Compound; System; Method; Remark; Sulfur chemisorption energy (gas reference: H2S minus H2, exothermic negative) [eV]
adsorbed S atom on PtSi(011) with Si termination; axes b < a < c, 1.3 S atoms/nm², most stable site; r2SCAN+rVV10 on rescaled rev-vdW-DF2 geometries; the same calculation in rev-vdW-DF2 missed its lab check on pure metals; -1.03